First-principles data

| crystal | symmetry | system | functional | remark | result |
|---|---|---|---|---|---|
| ScMnFeCoC | Pmmm | - | PBEsol+DMFT | - | largest lasting magnetic moment of any d shell in the paramagnetic regime 1.352 Bohr magnetons; maximum instantaneous local moment of a d shell 2.244 Bohr magnetons; quasiparticle mass enhancement 1/Z 2.553 |
| yttrium iridium platinum silicide (YIrPtSi2) | P4/nmm | - | PBEsol | - | density of electronic states g(E) within roughly 0.4 eV on either side of the Fermi level 0.332 states/eV per atom |
| monoclinic barium iridate | C2/m | substitutional Cl impurity at the O site (site 1 of 6), on 1 of 18 sublattice sites | SevenNet-l3i5 (machine-learned potential) | - | substitution energy E_sub 1.78 eV |
| palladium silver fluoride (PdAgF4) | C2/m | (100) facet, t_film = 7.1 Å | PBEsol | doubtful | work function φ 6.51 eV |
| barium titanium oxide (Ba3Ti2O6) | I4/mmm | (101) facet, t_film = 11.7 Å | optPBE-vdW | - | theoretical E_g 0.00 eV |
| intermetallic Ba2ZnAl2(010) surface | Immm | t_film = 10.3 Å | HISS+SOC | - | density of electronic states g(E) within roughly 0.2 eV on either side of the Fermi level 0.728 states/eV per atom |
| intermetallic ScHfCuGa | F-43m | neutral Ga-on-Sc antisite, 32-atom simulation cell | PBEsol | - | density of electronic states g(E) within roughly 0.4 eV on either side of the Fermi level 0.737 states/eV per atom; total magnetization of the cell 0.002 Bohr magnetons; largest single-site spin moment (m_max) 0.000 Bohr magnetons |
| intermetallic FeAu4 | I4/mmm | - | HISS | - | density of electronic states g(E) within roughly 0.2 eV on either side of the Fermi level 0.262 states/eV per atom; spin polarisation in the vicinity of the Fermi level -19.26 %; largest single-site spin moment (m_max) 3.518 Bohr magnetons |
| scandium zirconium nitride (ScZr5N6) | C2/m | substitutional C impurity at the N site (site 1 of 2), on 1 of 18 sublattice sites | r2SCAN | - | cell length a 5.608 Å; b-axis lattice constant 9.720 Å; length of lattice vector c 5.601 Å; average distance from the impurity site to the 6 nearest atoms 2.266 Å; per-atom volume change ΔV/V_0 0.511 % |
| cotunnite-type manganese(II) fluoride(001) surface | - | t_film = 6.9 Å | HSEsol | not the ground state | EA 3.16 eV |
| ordered Sn0.1875Si0.3125Ge0.5 | I-4 | - | PBEsol | doubtful: it relaxed to a cell whose proportions differ from the given one's by over 8% | theoretical maximum gap around the Fermi energy 0.360 eV; theoretical energy gap between occupied and unoccupied states 0.360 eV |
| intermetallic Y2AuIn8 | Cmmm | substitutional La impurity at the Y site, on 1 of 6 sublattice sites | WC | - | density of electronic states g(E) within roughly 0.4 eV on either side of the Fermi level 0.423 states/eV per atom |
| FePt3Cu2 | Cmmm | (010) surface, 17.5 Å film | WC | - | theoretical E_g 0.00 eV |
| Ca2PF(010) surface | Pmmn | t_film = 10.6 Å | TPSS | - | ionization energy 2.09 eV |
| LuF3 | Pm-3m | Ba substituting for Lu, 1 in 8 | PBEsol | doubtful | total magnetization of the cell 0.979 Bohr magnetons |
| intermetallic MgCu2In(10-10) surface | P63/mmc | t_film = 11.3 Å | PBEsol | doubtful | density of electronic states g(E) within roughly 0.2 eV on either side of the Fermi level 0.395 states/eV per atom |